Simulation summary

monoclinic ordered Ga0.25Al0.75P [Cc] / PBE0@PBE / calculated minimum direct band gap: 2.917 eV
L12 NiAu3 / WC / lowest optical phonon frequency at Γ (imaginary shown as negative): 101.6 1/cm